DFT results

Task: estimate the r2SCAN+rVV10 result for palladium diselenide [P21/c].
Answer: rms displacement along one axis at 0 K (Pd) 0.041 Å and rms displacement along one axis at 0 K (Se) 0.042 Å

Task: estimate the r2SCAN result for AgBi3O2(PO4)2 [P1].
Answer: nearest neighbours (P–O) 1.53 Å, nearest neighbours (Bi–O) 2.16 Å and nearest neighbours (Ag–O) 2.27 Å

Q: What does r2SCAN + SOC give for mobile electrons in BaSc2(SeO3)4 [P-1]?
A: The Seebeck coefficient at 300 K (doping 1e+18 per cm³) is -690 μV/K, the Seebeck coefficient at 300 K (doping 1e+19 per cm³) is -492 μV/K, the Seebeck coefficient at 300 K (doping 1e+20 per cm³) is -298 μV/K and the Seebeck coefficient at 300 K (doping 1e+21 per cm³) is -118 μV/K.

Q: What does r2SCAN+rVV10 give for BaSrMgTe3 [Pnma] (remark: without LO-TO splitting)?
A: The top optical phonon is 273 cm⁻¹.

Q: What does r2SCAN+rVV10 give for rock-salt LaSb [Fm-3m]?
A: The nearest neighbours (La–Sb) is 3.27 Å.

Task: estimate the r2SCAN+rVV10 result for KMgIrCl6 [P-31c] (T = 300 K).
Answer: cubic forces at classical thermal displacements percent of harmonic 19, four phonon percent of heat carrying phonons scattering 12 and tunnelling percent of conductivity 15

Task: estimate the r2SCAN+rVV10 and r2SCAN result for CuHg2AlTe4 [Pmn21].
Answer: elastic constant (C11) 73.4 GPa, elastic constant (C12) 39.6 GPa, elastic constant (C13) 30.3 GPa, elastic constant (C22) 75.3 GPa, elastic constant (C23) 32.1 GPa and elastic constant (C33) 94.6 GPa

Task: estimate the r2SCAN result for SmTiO3Cl [C2/m].
Answer: mean phonon frequency (Sm) 133 cm-1, mean phonon frequency (Ti) 299 cm-1, mean phonon frequency (O) 433 cm-1 and mean phonon frequency (Cl) 167 cm-1